DFT results

Formula, Case, Theory, Remark, Cu 2p3/2 binding energy shift relative to the substrate peak [eV]
bare Cu2O(111), "surface Cu atom (bonded to 2 O, and to Si of the adsorbate; 0.3 Å below the adsorbate-free surface's top heavy atom) beside reacted Si2H6 (split into SiH3 (on Cu and O) and SiH3 (on Cu)), coverage 0.81 per nm²", HSE06 ΔSCF on r2SCAN+rVV10 geometries, "its lab check passed, but had no case like this; another termination may be more stable; the surface is metastable, as it has a lower form; includes a rearrangement of the slab; other products may be lower; less sure for a transition metal in a compound", 0.37